OH,H-co-terminated Si(100)-(2×1), one OH and one H per dimer, with same-side placement of every OH in the row, etch step (*Si)2(*SiH)Si(OH) + H2O(g) → (*Si)(*SiH)Si(OH)2 + *SiH (H2O breaking the Si-Si back bond), 1.18 nm² cell by ωB97M-V//r2SCAN+rVV10 (remark: r2SCAN+rVV10 missed its lab check on barriers) -> activation energy from the adsorbed state 1.65 eV, ETS − E_separated reactants 1.01 eV, activation barrier in the reverse direction 1.65 eV
N outdiffusion at θ-CuAl2(001) (Al termination), the most weakly bound atom of an adsorbed layer of 9.6 N atoms/nm² (7 per cell), with the others left on the surface, from its most stable site up to 2.15 Å deep to that on the surface by BEEF-vdW + harmonic transition-state theory on rescaled rev-vdW-DF2 geometries and vibrations (remark: not checked against measurements; the layer reconstructs the surface, and other reconstructions may be lower; a whole plane shifted sideways, so it may depend on the slab's size; metastable, as a structure with another adatom moved lies lower; a lower route may have been missed) -> log₁₀(k/s⁻¹) at 200 °C 2.4, log₁₀(k/s⁻¹) at 300 °C 4.3, log₁₀(k/s⁻¹) at 400 °C 5.6
gas-phase reaction ScEt3 + NH3 → ScEt2(NH2) + C2H6 by transition-state theory on PBE0-D3(BJ) (remark: not checked against measurements; the reactants first form a complex; the barrier from the reactants' complex may be much higher) -> log10 of the pseudo-first-order rate constant in s⁻¹ at 100 Pa of co-reactant and 300 °C 6.9, log10 of the pseudo-first-order rate constant in s⁻¹ at 100 Pa of co-reactant and 400 °C 6.3
Cl⁻ + SiCl2(NH3) dissociation channel of the weakly bound gas-phase adduct SiCl3(NH3)⁻ by ωB97M-V//ωB97X-D3(BJ) (remark: not checked against measurements) -> dissociation energy D_0 1.56 eV
amorphous SiO2 with 4.1 Si-CH3 per nm², C atom (in C11H20O2; bonded to O and 2 C, and to C of the surface) of reacted 2,2,6,6-tetramethyl-3,5-heptanedione (enol) (turned into C12H23O2 (with CH3 from the slab, on Si)), coverage 0.34 per nm² by HSE06 ΔSCF on r2SCAN+rVV10 geometries (remark: its lab check passed, but had no case like this; one small patch, and a learned potential made the glass; other products may be lower) -> binding energy Eb of the carbon 1s level with respect to the vacuum level of the surface without adsorbates (calibrated to one measured line) 291.68 eV
bare (111)-oriented iridium surface, In atom (in Cl2In; bonded to 2 Cl, and to 3 Ir of the surface) of reacted InCl3 (split into Cl2In (on Ir) and Cl (on Ir)), coverage 0.98 per nm² by PBEsol ΔSCF on r2SCAN+rVV10 geometries (remark: not checked against measurements; other products may be lower) -> ΔEB(In 3d5/2) relative to In bound to 3 Cl in InCl3(g), with the adsorbate-free work function φ added to the Fermi-referenced EB -3.58 eV
MoOCl4* + SiH3* → MoOCl3* + SiH3Cl* on tetragonal MoSi2(112) (Si termination) by harmonic transition-state theory on optB88-vdW//rev-vdW-DF2 (remark: the same calculation in rev-vdW-DF2 missed its lab check on barriers; the path may rise further; only an estimate, as no saddle converged) -> log10(k_rev/s⁻¹) at 300 °C, per site at unit coverages 5.4
tetragonal Mo5Si3 (#140), chlorine displaced off-center from the molybdenum lattice site, the 16k Mo site by DFT (r2SCAN) (remark: not checked against measurements) -> E_f − E_f,min for Cl sites, Mo-rich limit bounded by zero native defect formation energy 1.26 eV, E_f − E_f,min for Cl sites, Si-rich limit bounded by zero native defect formation energy 0.06 eV, relative formation energy of Cl (most stable site = 0) at chemical potentials midway between the two limits 0.06 eV
reaction 5/2 [Al(N(CH3)2)3]2(g) + [NiCl2]2(g) → Ni2Al3(s) + 2 Al(N(CH3)2)Cl2(g) + 13/2 HN(CH3)2(g) + 13/2 CH3NCH2(g) by ωB97M-V with measured sublimation enthalpies and rev-vdW-DF2's formation energy of the solid (remark: this method missed its lab check) -> enthalpy of reaction at 298 K 7.88 eV
O-vacancy defect near the interface of an amorphous ZrO2 film on amorphous Al2O3, 1.8 Å into the amorphous ZrO2 from interface 1, at a site bonded to 4 Zr by HISS (remark: one site in one model; the glass itself may hold the carrier; a lower structure may be missing; the same calculation in HSE06 missed its lab check) -> (+2/+1) charge transition level above the VBM of amorphous ZrO2 5.10 eV
reaction Ni(acac)2(g) + 2 Al(CH3)3(g) → Ni(s) + 2 Al(acac)(CH3)2(g) + C2H2(g) + 2 H2(g), acac: acetylacetonate by ωB97M-V with measured sublimation enthalpies (remark: this method missed its lab check) -> enthalpy of reaction at 298 K -1.96 eV
reaction Ti(CH3)2(Cp)* → Ti(CH3)(Cp)* + CH3* on Al-terminated Al3Ti(110) by harmonic transition-state theory on rev-vdW-DF2 (remark: this method missed its lab check on barriers) -> log10 of the forward rate constant in s⁻¹ at 200 °C 11.9, log10 of the forward rate constant in s⁻¹ at 300 °C 12.1, log10 of the forward rate constant in s⁻¹ at 400 °C 12.2, log10(k_rev/s⁻¹) at 300 °C, per site at unit coverages 9.8
electron-attachment-induced fragmentation of vapor-phase CH2SiH3 into SiH3CH⁻ and neutral H, parent molecule: silylmethyl radical by B2GP-PLYP-D3(BJ)//ωB97X-D3(BJ) (remark: not checked against measurements) -> thermodynamic threshold (T = 0 K) 3.31 eV
InGaZnO4 (R3m) containing 1.4×10²¹ cm⁻³ of Nb_In defects (11.1% of In sites), crystal with Ga and Zn in separate layers, periodic array of neutral dopants, at the undoped r2SCAN lattice, site symmetry m, no spin-orbit coupling by DFT (r2SCAN) (remark: not checked against measurements; another form is close in energy, and other methods may prefer it) -> EF relative to the CB edge (undoped host, rigid bands, equal number of added electrons) 1.338 eV, D(EF) for rigid bands of the pure host at matched electron density 2.1e+21 per eV per cm³
cubic LuRh3C (#221), r2SCAN structure by r2SCAN with spin–orbit coupling + Boltzmann transport with a constant mean free path (remark: the same calculation in r2SCAN missed its lab check; the mean Hall coefficient's sign depends on the scattering that is assumed) -> initial slope dρ_H/dB of the ordinary Hall resistivity at 295 K (negative if electron-like) -14.5 ×10⁻¹⁰ m³/C
acid hydrolysis of the Ge–O bond in the GeO2 cluster model Ge(OH)2F-OGe(OH)3 by aqueous H3O⁺, 3 further explicit waters, etchant at 1 mol/L, associative path by ωB97M-V/SMD//B3LYP-D4 (remark: this method missed its lab check; probably too high, as the hydronium must stay beside the bond) -> Gibbs free energy of the reactant complex relative to the separated reactants at 25 °C 26.5 kJ mol⁻¹, activation free energy from the separated reactants to the first transition state (Ge–O bond formation) at 25 °C 42.2 kJ mol⁻¹, ΔG(INT1, adduct) at 25 °C relative to separated reactants 24.5 kJ mol⁻¹, G_rel of the 2nd TS (H transfer, 25 °C, reference: reactants at infinite separation) 40.4 kJ mol⁻¹, relative Gibbs energy of the adduct INT2 (25 °C, separated reactants as zero) 38.1 kJ mol⁻¹, Gibbs free energy change for forming the third intermediate (adduct) from the isolated reactants at 25 °C 32.2 kJ mol⁻¹
Mn→Al substitution (Mn in place of Al) at the Σ3 (112)[1-10] symmetric tilt GB in CsCl-structure RhAl, one solute atom per 0.87 nm² by RPBE (remark: not checked against measurements) -> minimum segregation energy over all sites, relative to a substitutional site in bulk RhAl (negative if bound) -0.04 eV
surface-chlorinated monoclinic HfO2(-111) (Cl coverage: 9.2 atoms/nm²), top Hf atom (originally bonded to 4 O and 3 Cl) carrying 2 Me2amd (the surface has 2 Cl fewer; Me2amd = N,N'-dimethylacetamidinate), 1.31 nm² cell by r2SCAN+rVV10 (remark: includes the strain of a crowded layer) -> Bader charge on Hf 2.58 e, total ligand charge by Bader partitioning -1.10 e, outward displacement of the Hf atom 2.90 Å, shortest Hf-surface bond distance, d_min 2.15 Å, number of bonds anchoring the hafnium atom to the surface that remain 4
cubic Ge (#227), under a constant hydrostatic tension of 2 GPa, in tension along [100], other stresses relaxed, stress and strain counted from the hydrostatic state by HSE06 on r2SCAN geometries (remark: on a coarse k-mesh that may miss the band edges) -> band gap at the r2SCAN maximum stress 0.00 eV
Pca2₁ ZrO2 with 12.5% Sb on cation sites, compensated by vacancies on 3.12% of O sites, stress-free, one quasi-random Zr28Sb4O62 cell, single domain, axis 1 the long one and 3 along the polarization as counted from fluorite by DFT (PBEsol) (remark: not checked against measurements) -> elastic stiffness C44 71 GPa, elastic stiffness C55 46 GPa, elastic stiffness C66 90 GPa
Ru (0001), bare, reaction [C2H5O]* + HfI4 → I* + [C2H5O]HfI3 at a full inhibitor layer of ethanol (bound by EtOH → C2H5O* + ½ H2; 5.7 per nm²), less one molecule per cell,, 1.57 nm² cell by r2SCAN+rVV10 (remark: not checked against measurements) -> E(adsorbed products) − E(separated reactants) -2.58 eV
clean Cu(111) surface versus an a-SiO2 surface with 4.1 OH groups per nm², initial uptake of (cyclopentadienyl)tris(dimethylamido)hafnium after the inhibitor 2,2,6,6-tetramethyl-3,5-heptanedione (enol) (100 Pa; a layer with a one-molecule gap in each cell wherever it stays), precursor at 10 Pa by transition-state theory on rev-vdW-DF2//r2SCAN+rVV10 (no better than guessing on published processes) (remark: this method missed its lab check on sticking probabilities; first steps on ideal surfaces, not a film's selectivity; one patch of a glass that a learned potential made; the slab has a lower form; this approach missed its lab check on selectivity; uptake on Cu(111) may be too high; uptake on SiO2 is rough) -> decadic logarithm of the uptake rate ratio r(Cu(111))/r(SiO2) at 150 °C -1.6, decadic logarithm of the uptake rate ratio r(Cu(111))/r(SiO2) at 250 °C -2.5, decadic logarithm of the uptake rate ratio r(Cu(111))/r(SiO2) at 350 °C -3.1
amorphous As2Se3, reaction As-As + H2O → As-OH + H-As of one molecule with one As-As bond, at one 2.57 Å bond picked for a low transition state and for a low product, with the attacked As bonded to 2 Se and 1 As, and the leaving As to 2 Se and 1 As at angles of 97° and 98° to the bond by transition-state theory on r2SCAN+rVV10 (remark: not checked against measurements; a learned potential made the glass; may be several orders of magnitude too high; a higher saddle may lie on the way; no tunnelling or back reaction) -> base-10 logarithm of the unimolecular rate constant in s⁻¹ for reaction of the pre-reactive complex at 25 °C -6.7, log10 of the reaction rate per bond in s⁻¹ at 25 °C, in equilibrium with the gas at 1 bar -8.4
tetragonal YIr2Si2 (#129), r2SCAN structure by DFT (PBEsol) -> G/A (ballistic) across (001) 0.250 ×10¹⁵ S/m², G/A (ballistic) across (100) 0.569 ×10¹⁵ S/m², G/A (ballistic) across (110) 0.569 ×10¹⁵ S/m², G/A (ballistic) across (101) 0.544 ×10¹⁵ S/m², G/A (ballistic) across (111) 0.552 ×10¹⁵ S/m²